First-principles data

MgCu2In2S5 in Cm, (010) surface, 7.9 Å film
functional: PET-MAD-S 1.6 (machine-learned potential)
surface energy: 0.55 J/m2